As₂GaIn₄P₃ [Imm2, No. 44]; PET-OMAD-S (machine-learned potential); volume: 25 Å³ per atom
C₅H₅Cl₃Hf [P2₁/m, No. 11], at p = 1.5 GPa; rVV10; volume: 13 Å³ per atom
La₃NbO₇ [Cmcm, No. 63], under uniaxial strain of +2.4% in the [010] direction; PBEsol; calculated band gap: 2.9 eV; vs lab value: unstrained La3NbO7 (phase not stated): band gap 3.9 eV (powder)
BaSrCa4P2Bi2 [I4mm]; HSE06; density: 3.889 g/cm³; mean distance to the nearest neighbour: 2.922 Å; lattice constant a: 7.582 Å; lattice constant c: 12.85 Å; mean distance from the Bi site to its 4 nearest neighbours: 3.376 Å
Cd₆O₈Ti [Fm3̄m, No. 225], at p = 2 GPa; LC-ωPBE; calculated band gap: 6.9 eV
cadmium sulphide (CdS) [R3m, No. 160], at p = 3 GPa; PBEsol+D3(BJ); calculated band gap: 1.3 eV; vs lab value: CdS (P63mc) at ambient pressure: band gap 2.4 eV (bulk)
HgZn2S2Se [R3m]; vdW-DF-cx (remark: doubtful: the gap is so narrow that the bands may be inverted); electron effective mass: 0.05 electron masses
Al₂CoCuIr₂Ti₂ [P4̄m2, No. 115], magnetic configuration: parallel; WC; density of states within about 0.4 eV of the Fermi level: 0.557 states/eV per atom; spin polarisation near the Fermi level: 21.96 %; largest spin moment on one atom: 1.050 μB
Bi₂GaSbTe₆ [R3m, No. 160]; r2SCAN+D3(BJ); formation energy: -0.2 eV per atom
Ag₃F₇V [Cm, No. 8]; PET-OMat-S (machine-learned potential); lowest optical phonon at the zone centre (negative if imaginary): -83.49 cm⁻¹
Fe₄NiPt₄ [I4/mmm, No. 139]; PBEsol; density: 14.92 g/cm³; mean distance to the nearest neighbour: 2.610 Å; lattice constant a: 8.058 Å; lattice constant c: 3.643 Å; mean distance from the Fe site to its 12 nearest neighbours: 2.643 Å
C₅H₅Cl₃Zr [P2₁/m, No. 11], at p = 1.5 GPa; r2SCAN+D3(BJ)+SOC; calculated smallest direct gap: 3.664 eV
AuCl₄Ga [I4̄, No. 82]; HSE06; formation energy: -0.8 eV per atom
NiSi₄TiW₂ [Pm, No. 6], under uniaxial strain of +2.4% in the [010] direction; PET-OMat-S (machine-learned potential) (remark: doubtful: it relaxed to a cell whose proportions differ from the given one's by over 8%); energy relative to the unstrained cell: 3.442 meV/atom; uniaxial stress, positive in tension: 3.590 GPa
AgPSe [Pnma, No. 62], ε_biax = +1.6% in the (001) plane; MVS; calculated band gap: 0.0 eV
CrFePt₆ [P4/mmm, No. 123], ε_biax = -1.6% in the (110) plane; v2-sregTM; magnetic moment: 0.9 μB per atom
AlCN₄Zr₄ [Imm2, No. 44], with the lattice vectors of Zr₄CrCN₄; N12; density of states within about 0.2 eV of the Fermi level: 0.238 states/eV per atom
SrCaTe4 [P4/nbm], +1.6% uniaxial strain along [110], other dimensions held; PBEsol; energy relative to the unstrained cell: 2.239 meV/atom; uniaxial stress, positive in tension: 1.474 GPa
Be₂Cd₃SSe₄ [I4̄m2, No. 119], ε_biax = -3% in the (001) plane; r2SCAN; electron effective mass: 0.16 electron masses
MnN₂S₂ [P3̄m1, No. 164]; rSCAN; largest spin moment on one atom: 3.150 μB
Li2SiWO6 [R-3], R-3 order with 100% unlike pairs; r2SCAN; hole mass (harmonic mean over directions): 2.627 m_e; energy relative to the R3 order: 4.687 meV/atom
Cr₃V₅ [P4/mmm, No. 123], under uniaxial strain of -1% in the [110] direction; PBEsol; volume: 12 Å³ per atom
Bi₂OSr₄ [I4/mmm, No. 139]; LDA; calculated band gap: 0.8 eV
Al₂GeSb₂SnTe₈ [Pm, No. 6], with the lattice vectors of Sc₂SnGeSb₂Te₈; r2SCAN+rVV10 (remark: doubtful: the gap is so narrow that the bands may be crossed or inverted); calculated band gap: 0.1 eV